Simulation summary

ωB97M-V//r2SCAN+rVV10 predicts that the etch step (*NH)2(*O)SiF + H(g) → (*NH)(*O)SiHF + *NH• (H• breaking the Si-N back bond, from the Si side; NH in place of two of the site's O neighbours) on hydroxylated α-cristobalite SiO2(101) surface with a single-silanol density of 4.9 OH/nm² (cell area 1.63 nm²) (remark: r2SCAN+rVV10 missed its lab check on barriers; semilocal DFT tends to lower or remove radicals' barriers) has an intrinsic activation energy (relative to the adsorbed reactant) of 1.26 eV, an E_TS relative to the separated reactants of 1.29 eV and an overall barrier height, max(E_j − E_i) for state j after state i of 1.29 eV.
LAK on r2SCAN geometries gives a Ga atom (bonded to 4 O at 1.81 to 1.91 Å) (the lower in coupling of 2 such) in amorphous phase of InGaZnO4 (270 K/ps quench) (undefected host, quenched structure no. 6) (remark: such values missed their lab check; a learned potential made the glass) a ⁷¹Ga quadrupole coupling C_Q (eQV_zz/h) of 12.5 MHz.
harmonic transition-state theory on r2SCAN+rVV10//rev-vdW-DF2 predicts that the reaction cyclo[C(CH(CH3)2)CHCHC(CH3)(O)CHCH]* → cyclo[C(C(CH3)2)CHCHC(CH3)(O)CHCH]* + H* on Ru(10-11) (remark: the same calculation in rev-vdW-DF2 missed its lab check on barriers) has a log10 of the rate constant of the forward reaction in s⁻¹ at 200 °C of 12.5, a log10 of the rate constant of the forward reaction in s⁻¹ at 300 °C of 12.5, a log10 of the rate constant of the forward reaction in s⁻¹ at 400 °C of 12.5 and a log10 of the backward rate constant in site⁻¹ s⁻¹ at 300 °C and unit coverages of 6.6.
r2SCAN+rVV10 predicts that bare m-HfO2(-111) with adsorbed SiH3(NiPr2) (adsorbed without dissociation, 0.76/nm²) (remark: at best metastable, as a reacted form is lower in r2SCAN+rVV10) has a Q_Bader(adsorbate), net of 0.15 e and an E_vac(after adsorption) − E_vac(before adsorption) of -0.31 eV.